{"formula": "Hf0.5Zr0.5O2:Ge (Pca2₁, Ge on 6.25% of cation sites)", "case": "(001) film at -3% biaxial strain, one quasi-random Hf15Zr15Ge2O64 cell, single domain, axis 1 the long one and 3 along the polarization as counted from fluorite", "xc": "r2SCAN+rVV10", "remark": "not checked against measurements; functionals disagree widely", "substrate-clamped piezoelectric constant d33,f in the out-of-plane direction [pm/V]": -1.24}